Computed values

rev-vdW-DF2//r2SCAN+rVV10 run on ZrN(100) surface carrying 7.2 adsorbed iodine atoms per nm², with no adsorbates beforehand, removal of one surface atom as ZrI(g), in-plane supercell area: 0.84 nm2 (remark: not checked against measurements; an upper bound) finished: lowest removal energy found among the sites, with any ligands supplied by the surface = 8.00 eV
rev-vdW-DF2//r2SCAN+rVV10 run on (0001)-oriented β-phase Si₃N₄ with surface densities of 6.0 F/nm² and 6.0 NH/nm², onto which 5.3 HF/nm² have then adsorbed, removal of one surface atom as SiF4(g), in-plane supercell area: 1.50 nm2 (remark: not checked against measurements; a rebuilt layer, which a real surface needn't reach; an upper bound) finished: lowest removal energy found among the sites, with any ligands supplied by the surface = 1.50 eV
r2SCAN+rVV10 run on initially clean Nb(110) after adsorption of 19.6 S atoms per nm², removal of one surface atom as NbS(g), in-plane supercell area: 0.92 nm2 (remark: not checked against measurements; a rebuilt layer, which a real surface needn't reach; an upper bound) finished: lowest removal energy found among the sites, with any ligands supplied by the surface = 4.25 eV
r2SCAN+rVV10 run on Ge(110) whose top Ge atoms each carry one H, after 8.8 O per nm² have adsorbed, removal of one surface atom as GeO(g), in-plane supercell area: 1.36 nm2 (remark: not checked against measurements; an upper bound) finished: lowest removal energy found among the sites, with any ligands supplied by the surface = 4.34 eV
RPBE//r2SCAN+rVV10 run on GaAs(110) surface carrying 26.6 adsorbed oxygen atoms per nm², with no adsorbates beforehand, removal of one surface atom as GaO(g), in-plane supercell area: 1.35 nm2 (remark: not checked against measurements; a rebuilt layer, which a real surface needn't reach; an upper bound) finished: lowest removal energy found among the sites, with any ligands supplied by the surface = 4.21 eV
rev-vdW-DF2//r2SCAN+rVV10 run on diamond(111), with one H on each top C atom, after adsorbing 4.6 H per nm², removal of one surface atom as CH2(g), 0.88 nm² cell (remark: not checked against measurements; a rebuilt layer, which a real surface needn't reach; an upper bound) finished: lowest removal energy found among the sites, with any ligands supplied by the surface = 5.75 eV
rev-vdW-DF2//r2SCAN+rVV10 run on initially bare rutile SnO2(110), after adsorbing 4.7 HF per nm², removal of one surface atom as H2O(g), 1.29 nm² cell (remark: not checked against measurements; an upper bound; sensitive to the slab's thickness) finished: lowest removal energy found among the sites, with any ligands supplied by the surface = 3.04 eV
RPBE//r2SCAN+rVV10 run on H-covered 4H-SiC(112̄0) (bare starting surface, 7.5 H nm⁻²), removal of one surface atom as SiH(g), in-plane supercell area: 1.07 nm2 (remark: not checked against measurements; an upper bound) finished: lowest removal energy found among the sites, with any ligands supplied by the surface = 7.09 eV
rev-vdW-DF2//r2SCAN+rVV10 run on fluorinated α-Al2O3(0001), with 15.3 bridging F per nm², after adsorbing 2.9 HF per nm², removal of one surface atom as H2O(g), 1.37 nm² cell (remark: not checked against measurements; a rebuilt layer, which a real surface needn't reach; an upper bound) finished: lowest removal energy found among the sites, with any ligands supplied by the surface = 1.04 eV
rev-vdW-DF2//r2SCAN+rVV10 run on GaN(101̄0) whose top Ga and N atoms bear one F and one H respectively, with 3 F substituted for each of 1.0 N per nm², removal of one surface atom as GaF3(g), in-plane supercell area: 0.99 nm2 (remark: not checked against measurements; a rebuilt layer, which a real surface needn't reach; an upper bound) finished: lowest removal energy found among the sites, with any ligands supplied by the surface = 1.42 eV
RPBE//r2SCAN+rVV10 run on initially bare InP(110), after adsorbing 2.7 Cl per nm², removal of one surface atom as PCl3(g), 1.47 nm² cell (remark: not checked against measurements; a rebuilt layer, which a real surface needn't reach; an upper bound) finished: lowest removal energy found among the sites, with any ligands supplied by the surface = 2.78 eV
RPBE//r2SCAN+rVV10 run on fluorinated monoclinic HfO₂(001) with a bridging F density of 7.6 nm⁻², after HF adsorption at 1.9 nm⁻², removal of one surface atom as HfF4(g), in-plane supercell area: 1.05 nm2 (remark: not checked against measurements; an upper bound; the starting surface has a lower form) finished: lowest removal energy found among the sites, with any ligands supplied by the surface = 2.35 eV
rev-vdW-DF2//r2SCAN+rVV10 run on initially clean Pd(111) after adsorption of 1.3 F atoms per nm², removal of one surface atom as Pd(g), in-plane supercell area: 0.79 nm2 (remark: not checked against measurements; an upper bound; its electronic state is in doubt; r2SCAN+rVV10's magnetism here may be an artefact) finished: lowest removal energy found among the sites, with any ligands supplied by the surface = 4.68 eV
RPBE//r2SCAN+rVV10 run on initially unpassivated cubic TaN(100) with fluorine adsorbed to an areal density of 20.8 atoms/nm², removal of one surface atom as TaF5(g), in-plane supercell area: 0.77 nm2 (remark: not checked against measurements; a rebuilt layer, which a real surface needn't reach; an upper bound; r2SCAN+rVV10's magnetism here may be an artefact; the slab may be too thin; the starting surface has a lower form) finished: lowest removal energy found among the sites, with any ligands supplied by the surface = 1.42 eV
r2SCAN+rVV10 run on initially bare MgO(100), after adsorbing 8.5 HCl per nm², removal of one surface atom as MgCl2(g), 1.41 nm² cell (remark: not checked against measurements; a rebuilt layer, which a real surface needn't reach; an upper bound) finished: lowest removal energy found among the sites, with any ligands supplied by the surface = 3.16 eV
HSE06//r2SCAN+rVV10 run on AlN(0001), with OH on three in four of the top Al atoms and H2O on the rest, after adsorbing 4.0 HCl per nm², removal of one surface atom as AlCl3(g), 1.00 nm² cell (remark: not checked against measurements; a rebuilt layer, which a real surface needn't reach; an upper bound; the polar slab has an unscreened field; the starting surface has a lower form) finished: lowest removal energy found among the sites, with any ligands supplied by the surface = 3.12 eV
r2SCAN+rVV10 run on initially clean Ag(111) after adsorption of 10.4 S atoms per nm², removal of one surface atom as Ag(g), in-plane supercell area: 0.86 nm2 (remark: not checked against measurements; a rebuilt layer, which a real surface needn't reach; an upper bound) finished: lowest removal energy found among the sites, with any ligands supplied by the surface = 3.42 eV
RPBE//r2SCAN+rVV10 run on initially bare CoSi2(111), ending in a Si-Co-Si trilayer, after adsorbing 0.9 O per nm², removal of one surface atom as Co(g), 1.10 nm² cell (remark: not checked against measurements; an upper bound) finished: lowest removal energy found among the sites, with any ligands supplied by the surface = 4.70 eV
r2SCAN+rVV10 run on initially clean Mo(211) after adsorption of 1.0 S atoms per nm², removal of one surface atom as Mo(g), in-plane supercell area: 0.97 nm2 (remark: not checked against measurements; an upper bound; its electronic state is in doubt; r2SCAN+rVV10's magnetism here may be an artefact) finished: lowest removal energy found among the sites, with any ligands supplied by the surface = 6.90 eV
RPBE//r2SCAN+rVV10 run on initially bare Ir(100), after adsorbing 10.2 O per nm², removal of one surface atom as Ir(g), 1.18 nm² cell (remark: not checked against measurements; a rebuilt layer, which a real surface needn't reach; an upper bound) finished: lowest removal energy found among the sites, with any ligands supplied by the surface = 7.25 eV
rev-vdW-DF2//r2SCAN+rVV10 run on initially bare Au(111), after adsorbing 1.1 F per nm², removal of one surface atom as AuF(g), 0.87 nm² cell (remark: not checked against measurements; an upper bound) finished: lowest removal energy found among the sites, with any ligands supplied by the surface = 3.64 eV
RPBE//r2SCAN+rVV10 run on initially clean Cu(100) after adsorption of 23.7 F atoms per nm², removal of one surface atom as Cu(g), in-plane supercell area: 1.01 nm2 (remark: not checked against measurements; a rebuilt layer, which a real surface needn't reach; an upper bound) finished: lowest removal energy found among the sites, with any ligands supplied by the surface = 3.01 eV
RPBE//r2SCAN+rVV10 run on W(110)-(2×1)-O (0.5 ML, threefold hollow sites) after adsorption of 3.5 F atoms/nm², removal of one surface atom as WO2F2(g), in-plane supercell area: 1.13 nm2 (remark: not checked against measurements; an upper bound) finished: lowest removal energy found among the sites, with any ligands supplied by the surface = 4.83 eV
r2SCAN+rVV10 run on initially clean rutile GeO₂(110) with 5.6 adsorbed HCl molecules per nm², removal of one surface atom as H2O(g), in-plane supercell area: 1.07 nm2 (remark: not checked against measurements; an upper bound; sensitive to the slab's thickness) finished: lowest removal energy found among the sites, with any ligands supplied by the surface = 1.01 eV